Calculated properties

r²SCAN+rVV10, from the Fermi surface predicts that trigonal Bi₂Te in P3̄m1 has an average plasma frequency of 0.93 eV.
r2SCAN gives a half-Heusler HfNiSn(3 3 1) slab (nonmagnetic calculation) (remark: may be polar) a surface formation energy of 2.17 J m-2.